Simulation summary

the gas-phase ligand exchange ZrCl4 + SiF4 → ZrCl3F + SiClF3 by transition-state theory with Eckart tunneling on r2SCAN-D4//ωB97X-D3(BJ) (remark: not checked against measurements; part of the path wasn't followed, so the barrier may be higher) => log10 of the rate constant in cm³ molecule⁻¹ s⁻¹ (100 °C, high-pressure limit) -23.1, log10 of the rate constant in cm³ molecule⁻¹ s⁻¹ (200 °C, high-pressure limit) -21.2, log10 of the rate constant in cm³ molecule⁻¹ s⁻¹ (300 °C, high-pressure limit) -19.9, log10 of the rate constant in cm³ molecule⁻¹ s⁻¹ (400 °C, high-pressure limit) -18.9
protonolysis reaction Pt(CH$_{3}$O)F$_{5}$(g) + CH$_{3}$OH(g) → Pt(CH$_{3}$O)$_{2}$F$_{4}$(g) + HF(g) by transition-state theory with Eckart tunneling on ωB97M-V//ωB97X-D3(BJ) (remark: this method missed its lab check on rates; a species has a lower, rearranged form; one step's saddle wasn't found in DFT; overstated, as the saddle lies below the reactants; strong spin-orbit coupling is left out) => log10 of the rate constant in cm³ molecule⁻¹ s⁻¹ (100 °C, high-pressure limit) -12.3, log10 of the rate constant in cm³ molecule⁻¹ s⁻¹ (200 °C, high-pressure limit) -12.6, log10 of the rate constant in cm³ molecule⁻¹ s⁻¹ (300 °C, high-pressure limit) -12.8, log10 of the rate constant in cm³ molecule⁻¹ s⁻¹ (400 °C, high-pressure limit) -12.9
the gas-phase protolysis Ta(CH3)2Cl2I + HI → Ta(CH3)Cl2I2 + CH4 by transition-state theory with Eckart tunneling on PBE0-D3(BJ)//ωB97X-D3(BJ) (remark: the same calculation in ωB97M-V missed its lab check on rates) => log10 of the rate constant in cm³ molecule⁻¹ s⁻¹ (100 °C, high-pressure limit) -18.3, log10 of the rate constant in cm³ molecule⁻¹ s⁻¹ (200 °C, high-pressure limit) -17.4, log10 of the rate constant in cm³ molecule⁻¹ s⁻¹ (300 °C, high-pressure limit) -16.8, log10 of the rate constant in cm³ molecule⁻¹ s⁻¹ (400 °C, high-pressure limit) -16.4
protolytic cleavage of a ligand from ZrCl$_{4}$ by (CH$_{3}$)$_{3}$CNH$_{2}$ yielding Zr((CH$_{3}$)$_{3}$CNH)Cl$_{3}$ and HCl in the gas phase by transition-state theory with Eckart tunneling on PW6B95-D3(BJ)//ωB97X-D3(BJ) (remark: the same calculation in ωB97M-V missed its lab check on rates) => log10 of the rate constant in cm³ molecule⁻¹ s⁻¹ (100 °C, high-pressure limit) -21.5, log10 of the rate constant in cm³ molecule⁻¹ s⁻¹ (200 °C, high-pressure limit) -19.9, log10 of the rate constant in cm³ molecule⁻¹ s⁻¹ (300 °C, high-pressure limit) -18.9, log10 of the rate constant in cm³ molecule⁻¹ s⁻¹ (400 °C, high-pressure limit) -18.1